Crystal	Symmetry	Case	Theory	Result
ZrTe5 (zirconium pentatelluride)	Cmcm	-	PBE+D3(BJ)	bulk elastic modulus 27 GPa
wurtzite aluminum phosphide	-	-1.2% biaxial strain in the (11-20) plane	WC	lowest optical-branch frequency at the BZ center (negative for an imaginary mode) 93.66 1/cm
Zr3N (zirconium nitride)	P6_322	-	GGA-PBE	density of states N(E) averaged over approximately EF ± 0.2 eV 0.668 states/eV per atom
Ag2Li4BiSb (silver lithium bismuth antimonide)	P4/nmm	+1% uniaxial strain along [100], other dimensions held	GGA-PBEsol	avg. NN distance rNN 2.863 angstrom; shortest Bi–X distance (X in the first shell) 2.909 angstrom; d_max from Bi to its first coordination shell 3.079 angstrom